Q: What does r2SCAN meta-GGA give for Zr5TiRh6 (C2/m)?
A: The interband part of Im ε(ω) at a photon energy of 0.5 eV is 51, the interband part of Im ε(ω) at a photon energy of 0.75 eV is 41, the interband part of Im ε(ω) at a photon energy of 1 eV is 34, the interband part of Im ε(ω) at a photon energy of 1.25 eV is 29, the interband part of Im ε(ω) at a photon energy of 1.5 eV is 26 and the interband part of Im ε(ω) at a photon energy of 2 eV is 24.

Task: estimate the r2SCAN meta-GGA result for Ca2CuGeSi2 (Fmmm, no. 69).
Answer: occupation n_3p per Si atom 3.5 and Si 3p-band center vs. EF (occupied states) -3.04 eV